Computed values

rev-vdW-DF2 gives interstitial N in the Mo(110) subsurface (weakest-bound N at 5.3 atoms/nm² (3/cell), most stable site at 2.15–4.3 Å depth, others still adsorbed) a height h of N above the top atoms of the bare surface of -3.19 angstrom, a nearest-neighbor N–Mo distance of 1.98 angstrom, a distance from N to its nearest N neighbor in the adlayer of 4.67 angstrom and a net charge on nitrogen (Bader partitioning) of -1.44 e.

B3LYP-D4/C-PCM gives Ti(OH)3–NH2 in aqueous solution (before any attack on the bond shown by the dash, its lowest tautomer has a proton moved) a length of the Ti–N bond to the leaving group of 2.144 angstrom.

r²SCAN gives an O atom (bonded to 1 Ga and 2 Zn; 2.60 Å from the defect) at interstitial H (charge -1; as H on metal; nearest metals Ga at 1.6 Å, Zn at 1.9 Å, Zn at 2.6 Å, Ga at 2.7 Å and Ga at 3.1 Å) in amorphous In-Ga-Zn oxide (In:Ga:Zn = 1:3:6) (remark: not checked against measurements; a learned potential made the glass; usually not the lowest form at this charge; without the cell's charged background, about 0.2 eV higher per unit of positive charge; with the core hole its sign may differ) an initial-state O 1s core-level shift (CLS) from the mean O binding energy in the defect-free film of -0.16 eV and an initial-state oxygen 1s core-electron binding energy minus that of the same atom without the defect of -0.08 eV.

transition-state theory on ωB97M-V//PBE0-D3(BJ) predicts that the gas-phase reaction InH2(NEt2) → InH3 + EtN=CHMe (remark: not checked against measurements) has a log10 of the first-order rate coefficient at the high-pressure limit, in s⁻¹, at 200 °C of -1.0, a log10 of the first-order rate coefficient at the high-pressure limit, in s⁻¹, at 300 °C of 1.5 and a log10 of the first-order rate coefficient at the high-pressure limit, in s⁻¹, at 400 °C of 3.3.

transition-state theory on HSE06-D3(BJ)//r2SCAN+rVV10 (no better than guessing on published processes) predicts that the initial uptake of MoF6 with no inhibitor on Cu2O(100) with 5.6 bridging OH per nm² (a model of copper's native oxide) versus amorphous Si3N4 with 4.3 NH2 and 4.3 NH per nm² (precursor pressure of 10 Pa) (remark: r2SCAN+rVV10 missed its lab check on sticking probabilities; first steps on ideal surfaces, not a film's selectivity; one patch of a glass that a learned potential made; the slab has a lower form; this approach missed its lab check on selectivity) has a log₁₀ of the uptake-rate ratio of oxidized Cu to Si3N4 at 250 °C of 0.7, a log₁₀ of the uptake-rate ratio of oxidized Cu to Si3N4 at 400 °C of 1.6 and a log₁₀ of the uptake-rate ratio of oxidized Cu to Si3N4 at 550 °C of 2.2.

detailed balance with unit sticking on optB88-vdW//rev-vdW-DF2 gives Ni(iPr-dad)2 adsorbed on Ni(111) (iPr-dad: 1,4-diisopropyl-1,4-diazabutadiene) (remark: the same calculation in rev-vdW-DF2 missed its lab check on binding energies) a common logarithm of the desorption rate coefficient k_des in s⁻¹ at 200 °C of -3.9, a common logarithm of the desorption rate coefficient k_des in s⁻¹ at 300 °C of 0.3 and a common logarithm of the desorption rate coefficient k_des in s⁻¹ at 400 °C of 3.3.

transition-state theory on rev-vdW-DF2//r2SCAN+rVV10 (no better than guessing on published processes) predicts that the initial uptake of Mo(C6H6)2 with no inhibitor on clean Mo(110) surface versus an a-Ta2O5 surface with 4.7 OH groups per nm² (precursor pressure of 10 Pa) (remark: this method missed its lab check on sticking probabilities; first steps on ideal surfaces, not a film's selectivity; one patch of a glass that a learned potential made; the slab has a lower form; this approach missed its lab check on selectivity; uptake on Mo(110) may be too high; uptake on Ta2O5 may be too low) has a log10[uptake rate on Mo(110) / uptake rate on Ta2O5] at 150 °C of 8.1.

r²SCAN gives an In atom (bonded to 5 O; 3.62 Å from the defect) at an O vacancy holding two H (charge 0; as two H on metals; the missing O was bonded to 2 Ga and 1 Zn; nearest metals Zn at 1.8 Å, Ga at 2.0 Å, Ga at 2.2 Å, In at 3.6 Å and Zn at 3.7 Å) in amorphous InGaZnO4 (cooled at 270 K/ps) (remark: such values missed their lab check, which had only other elements; a learned potential made the glass; includes a lasting rearrangement of the glass) a ¹¹⁵In quadrupole coupling C_Q (eQV_zz/h) of -246 MHz and a quadrupole asymmetry parameter η of 0.65.

r2SCAN+rVV10 predicts that a single HF molecule on freestanding graphene with a pore formed by removing one six-carbon ring and substituting O for the 6 edge atoms (at its physisorption site) has a largest sheet-atom displacement of 0.01 angstrom and a total spin magnetic moment of 0.00 Bohr magnetons.

PBEsol gives La-doped rutile TiO2 with 2 La replacing Ti and 1 O vacancy per 8 formula units (minimum-energy arrangement among those tried, (001) film, biaxial in-plane strain = +2%, P1, ideal rutile coordinate system with a ≤ b) (remark: not checked against measurements; the rutile cell is partly reconstructed; undoped rutile TiO2 comes out much too soft; includes local shifts around the defects) an average polar displacement of Ti along a of 0.040 angstrom, a b component of the average Ti polar displacement of 0.045 angstrom and an average Ti polar off-centering along c of 0.013 angstrom.

r2SCAN+rVV10//rev-vdW-DF2 predicts that dissociation of adsorbed CH2 into CH* and H* on Si-terminated t-WSi2(112) (tetragonal) (remark: not checked against measurements; the surface itself rearranges) has a ΔEr (each adsorbed species calculated separately) of -0.39 eV.

r2SCAN+rVV10 gives Mo(CO)6 adsorbed on a full inhibitor layer of hexafluoroacetylacetone (enol) (bound by Hhfac → C5HO2F6* + ½ H2; 2.0 per nm²) on clean W(110) (1.48 nm² periodic slab model) (remark: not checked against measurements) an energy of molecular adsorption, with negative values meaning bound of -0.79 eV.

LDA gives polar orthorhombic (Pca21) HfO2 with Mg on 3.12% of the cation sites and compensating vacancies on 1.56% of the O sites ((001) film at -3% biaxial strain, one quasi-random Hf31MgO63 cell, single domain, axis 1 the long one and 3 along the polarization as counted from fluorite) (remark: not checked against measurements) an elastic tensor component C44 of 92 GPa, an elastic tensor component C55 of 106 GPa and an elastic tensor component C66 of 152 GPa.

r²SCAN gives diamond-cubic Ge (Fd-3m) with 3.12% of its atoms replaced by N (1.4×10²¹ cm⁻³) (neutral dopants in a periodic supercell, undoped r2SCAN lattice parameters, without SOC, CBM taken at L) (remark: not checked against measurements; the conduction band edge is ill-defined) a change in energy on doping of the lowest level arising from the conduction band edge splitting of -0.973 eV, an unfolded spectral weight of the lowest component of the split conduction band minimum of 17 %, a conduction band edge shift ΔEc on doping (second-lowest split level) of -0.096 eV and a spectral weight of the second-lowest sublevel of the split CBM of 67 %.

r²SCAN predicts that Ta (elemental tantalum) in Im-3m, cubic (relaxed [100] tensile loading at a fixed hydrostatic pressure of 8 GPa, with the pressurized crystal as the stress and strain reference) has a minimum phonon frequency over q-points commensurate with a small supercell at a tensile strain of 15% (excluding acoustic modes at Γ, imaginary given as negative) of 1.27 THz.

B2GP-PLYP-D3(BJ)//ωB97X-D3(BJ) gives the gas-phase dissociative ionization e⁻ + Ni(MeCp)2 → Ni(MeCp)⁺ + MeCp + 2 e⁻ (remark: not checked against measurements; a ground state's spin is unsure) a thermodynamic threshold (T = 0 K) of 10.25 eV.

PBEsol ΔSCF on r2SCAN+rVV10 geometries gives a C atom (in a molecule with no bond to the surface; bonded to O and 2 C; one of 2 alike) of intact adsorbed hexafluoroacetylacetone (enol) on α-cristobalite SiO2(101) with 4.9 single silanols per nm² (coverage 0.61 per nm²) (remark: not checked against measurements; less sure, as electrons probably drifted into a level that the hole pulls down) a relative C 1s binding energy (zero at C bonded to O and 2 C in Hhfac vapour, 1.31, 1.36 and 1.52 Å from the neighbouring heavy atoms) of -0.15 eV.

r2SCAN ΔSCF gives an As–P defect pair (As_N–P_N) in wurtzite gallium mononitride (charge 0, atom: As with 4 Ga at 2.24 to 2.27 Å, part of the defect) (remark: such values missed their lab check) a ΔEB(As 3d) relative to As_Ga (q = +2) of -5.09 eV, an initial-state contribution to the As 3d core-level shift relative to substitutional As on the Ga site in charge state +2 of -5.14 eV and a core-hole screening contribution to the As 3d binding-energy shift with respect to substitutional As_Ga with charge +2 of 0.05 eV.

r2SCAN+rVV10 predicts that SiI4 adsorbed at the bare (100) facet of TiN (coverage 0.86 per nm², reacted: split into SiI3 (on Ti) and I (on Ti), 1 I-Si bond opened) (remark: this method missed its lab check; other products may be lower) has a reactive adsorption energy from the gas (negative if exothermic) of -3.66 eV.

HSE06 gives Rh on Ti's site in tetragonal BaTiO3 in P4mm (remark: the perfect host is probably unstable at 0 K; less sure for a partly filled d or f shell; a charge may not be stable; the carriers may be the host's own; the host's gap is unsure) a trap level Et − Ev (3+/2+) of 0.18 eV and a trap depth Ec − Et (3+/2+) of 3.18 eV.

one-shot HSE06 on r2SCAN+rVV10 orbitals and geometries predicts that a free-standing (-111) slab of monoclinic (P21/c) HfO2 with 6 cation layers (no surface passivation, Be incorporated on Hf sites of the second cation layer from the top, 1 per 44 Å² cell along with 1 oxygen vacancy) (remark: the same calculation in r2SCAN+rVV10 missed its lab check) has a segregation energy from the film's middle (negative if favorable) of -0.575 eV per Be.

HSE06-D3(BJ)//r2SCAN+rVV10 gives the reaction GeH2(g) + H* → GeH3* (insertion in a surface bond) at a surface Si atom on H-terminated Si(001)-(2×1) (2.36 nm² simulation cell) (remark: not checked against measurements) a pre-reaction adsorption energy, negative when bound of -1.11 eV and an E_rxn (product vs. separated reactants) of -2.32 eV.

HSE06 gives Ta at an interstitial site in zinc-blende indium monophosphide (remark: a lower state may be missing; this method missed its lab check) a q_min (lowest stable charge state) of 0.00 e.

ωB97M-V/SMD//B3LYP-D4 predicts that aqueous-phase scission of the silicon–tin bond in SiH3-SnH3 (a molecular model for SiGeSn) by the HF2⁻ ion (3 additional explicit H₂O, etchant at 1 mol L⁻¹, associative reaction path) (remark: this method missed its lab check) has a gas-phase electronic contribution to ΔG‡ at 25 °C of -51.1 kJ/mol, a contribution of implicit solvation to the free energy of activation at 25 °C of 59.9 kJ/mol, a ΔZPE term of the free-energy barrier ΔG‡ at 25 °C of 7.7 kJ/mol, a finite-temperature enthalpy correction to the Gibbs free energy barrier (without ZPVE) at 25 °C of 1.4 kJ/mol and an entropic component of the activation free energy (−TΔS, 25 °C) of 42.0 kJ/mol.